DFT results

Q: What does PBE+D3(BJ) give for a 2D sheet of Pt1 Se1 Te1 in P3m1 (1 monolayer)?
A: The mean distance to the closest neighbouring atom is 2.608 Å, the vertical height h between the lowest and highest atoms is 12.76 Å and the unit-cell parameter a is 3.907 Å.

Task: estimate the PBE result for the (110) surface of thortveitite-type In2Ge2O7 in C2/m (16.0 Å film).
Answer: mean distance to the closest neighbouring atom 1.852 Å, separation of the film's two opposite outermost atomic planes 15.27 Å and shortest interatomic contact 1.752 Å

Task: estimate the PBE+D3(BJ) result for a 2D sheet of CdI2-type MgBr2 (2-layer slab).
Answer: mean distance to the closest neighbouring atom 2.672 Å, vertical height h between the lowest and highest atoms 9.325 Å and mean layer spacing 6.296 Å

Q: What does PBEsol give for a (110) slab of Cu1 Ni1 O4 in Imma (7.9 Å thin film)?
A: The mean distance to the closest neighbouring atom is 1.823 Å, the separation of the film's two opposite outermost atomic planes is 6.596 Å and the shortest interatomic contact is 1.769 Å.

Q: What does PBEsol give for a (0001)-oriented film of Al3 Ni2 (approx. thickness 10 Å, Ti instead of the outermost Al)?
A: The mean distance to the closest neighbouring atom is 2.404 Å, the vertical height h between the lowest and highest atoms is 8.183 Å and the first-neighbor distance from a substitutional site to the film's host atoms is 2.362 Å.

Task: estimate the r2SCAN+D3(BJ) result for a 2D sheet of Hf1 Se4 Ti1 in C2/m (2-layer slab).
Answer: mean distance to the closest neighbouring atom 2.583 Å, vertical height h between the lowest and highest atoms 9.264 Å and mean layer spacing 6.138 Å

Task: estimate the PBE+D3(BJ) result for a 2D sheet of Pt1 S2 Se2 Sn1 in C2/m (1 monolayer).
Answer: mean distance to the closest neighbouring atom 2.481 Å, vertical height h between the lowest and highest atoms 3.141 Å, unit-cell parameter a 3.681 Å and unit-cell edge length b 6.348 Å

Q: What does PBE give for a (010) slab of Al1 As3 Ga1 In1 in Imm2 (10.4 Å thin film)?
A: The mean distance to the closest neighbouring atom is 2.508 Å, the separation of the film's two opposite outermost atomic planes is 8.981 Å and the shortest interatomic contact is 2.437 Å.

Task: estimate the PBEsol result for a (001) slab of Ge1 Ni1 Ti1 in Pnma (7.1 Å thin film).
Answer: mean distance to the closest neighbouring atom 2.426 Å, separation of the film's two opposite outermost atomic planes 5.704 Å and shortest interatomic contact 2.316 Å

Q: What does PBE give for a (11-20) slab of C1 In2 S1 in R3m (9.6 Å thin film)?
A: The mean distance to the closest neighbouring atom is 2.271 Å, the separation of the film's two opposite outermost atomic planes is 8.091 Å and the shortest interatomic contact is 2.125 Å.

Q: What does PBEsol give for the (11-20) surface of TiNbC in P3m1 (7.6 Å film)?
A: The mean distance to the closest neighbouring atom is 2.063 Å, the separation of the film's two opposite outermost atomic planes is 6.023 Å and the shortest interatomic contact is 2.011 Å.

Q: What does PBEsol give for a (10-10) slab of Cr1 P1 Ti1 in P-62m (5.5 Å thin film) (remark: doubtful)?
A: The mean distance to the closest neighbouring atom is 2.367 Å, the separation of the film's two opposite outermost atomic planes is 4.111 Å and the shortest interatomic contact is 2.247 Å.